Simulation summary

- Zr4RuPd (No. 123), neutral Zr vacancy (V_Zr) (13-fold site), periodic cell with 24 atoms: rVV10 DOS near E_F (about ±0.4 eV) 1.032 states/eV per atom
- PdNi2Se2 (No. 12), Pt incorporated on the Ni sublattice (Pt_Ni), site fraction 1/16: r2SCAN unit-cell edge length a 11.97 Å, cell parameter along the b axis 10.51 Å, c 5.687 Å, ⟨d_NN⟩ (dopant site, 9-fold coordination) 2.673 Å, atomic volume change ΔΩ/Ω_0 1.103 %
- Mg3Zr4 (No. 176): HSE06 (remark: doubtful: it includes the strain energy of another functional's geometry) heat of formation 0.04 eV per atom
- La2Zn3Ga4Sn (No. 21), Li incorporated on the Ga sublattice (Li_Ga) (site 2 of 3), site fraction 1/12: r2SCAN unit-cell edge length a 6.200 Å, cell parameter along the b axis 6.202 Å, c 10.71 Å, ⟨d_NN⟩ (dopant site, 4-fold coordination) 2.570 Å, atomic volume change ΔΩ/Ω_0 -0.075 %
- LaPbSbO6(11-20) (No. 149), slab thickness = 5.5 Å: HISS calculated E_g^dir 3.872 eV
- K3Ta2BiO9 (No. 164), W incorporated on the Ta sublattice (W_Ta), site fraction 1/4: r2SCAN unit-cell edge length a 5.748 Å, c 7.084 Å, ⟨d_NN⟩ (dopant site, 6-fold coordination) 1.936 Å, atomic volume change ΔΩ/Ω_0 1.751 %
- ordered W0.5Mo0.5Ge2(110) (No. 123), slab thickness = 7.0 Å: PBEsol surface energy per unit area 1.92 J/m²
- monocalcium aluminate(010) (No. 11), slab thickness = 5.7 Å: HSE06 calculated E_g^dir 5.185 eV
- Hf2PdSb3 (No. 115), Pt incorporated on the Pd sublattice (Pt_Pd), site fraction 1/4: PBEsol DOS near E_F (about ±0.4 eV) 0.545 states/eV per atom
- purple plague (AuAl2) (Fm-3m), Cd substituting for Al, 1 in 16: r2SCAN ΔE_sub 0.95 eV
- Ni3Sb2As2(010) (No. 14), slab thickness = 6.4 Å: PBEsol+DMFT largest local d moment surviving at long times in the paramagnet 0.125 μ_B, instantaneous d-shell moment (maximum over sites) 1.008 μ_B, quasiparticle mass enhancement 1/Z 1.218
- BaVF6(11-20) (No. 148), slab thickness = 3.7 Å: WC (remark: doubtful: it includes the strain energy of another functional's geometry) surface energy per unit area 0.27 J/m²
- Fe2CoPt3(010) (No. 65), slab thickness = 11.4 Å: r2SCAN DOS near E_F (about ±0.2 eV) 0.632 states/eV per atom, spin polarization around the Fermi energy -52.29 %, maximum site-projected spin moment 3.420 μ_B
- CaAu2AgZn2 (P-3m1): r2SCAN DOS near E_F (about ±0.2 eV) 0.345 states/eV per atom
- NaPt3O4 (No. 223), Pd incorporated on the Pt sublattice (Pd_Pt), site fraction 1/12: BEEF-vdW ΔE_sub -0.06 eV
- Tl2ZrBr6 (No. 148), Cd incorporated on the Tl sublattice (Cd_Tl), site fraction 1/8: LDA (remark: doubtful: it includes the strain energy of another functional's geometry) ΔE_sub 1.61 eV
- Sc3NiGa3Ge2 (P31m), Si substituting for Ge, 1 in 6: PET-OMat-S (machine-learned potential) ΔE_sub 0.05 eV
- W2Mo2S5Te3 (P3m1), Bi substituting for Te (site 3 of 3), 1 in 9: HSE06 calculated HOMO-LUMO gap 0.000 eV, total spin magnetic moment of the cell 1 μ_B, maximum site-projected spin moment 0.412 μ_B
- Fe3GaSi2 (No. 191), Co incorporated on the Fe sublattice (Co_Fe), 16.7% Co doping: optB86b-vdW DOS near E_F (about ±0.4 eV) 0.693 states/eV per atom, spin polarization around the Fermi energy -53.84 %, total spin magnetic moment of the cell 6.981 μ_B, maximum site-projected spin moment 1.466 μ_B
- Ba2Au4Sn3Sb (No. 21), K incorporated on the Ba sublattice (K_Ba), site fraction 1/6: rev-vdW-DF2 (remark: doubtful: it includes the strain energy of another functional's geometry) ΔE_sub 1.58 eV
- ZrCuGe (No. 129), Ag incorporated on the Cu sublattice (Ag_Cu), site fraction 1/8: r2SCAN+rVV10 ΔE_sub 0.73 eV
- Ta5TiC5Si (No. 8): r2SCAN+D3(BJ)-ATM+SOC (remark: doubtful: it includes the strain energy of another functional's geometry) heat of formation -0.63 eV per atom
- copper metasilicate (No. 51): PBEsol+SOC (remark: not the ground state) maximum site-projected spin moment 0.633 μ_B, maximum absolute site-resolved orbital moment m_orb 0.035 μ_B
- Pd3AgSe6 (No. 146), neutral Ag-on-Pd antisite (Ag_Pd) (site 1 of 3), 40-site supercell, all Δμ = 0 relative to the elemental phases: r2SCAN formation energy 1.09 eV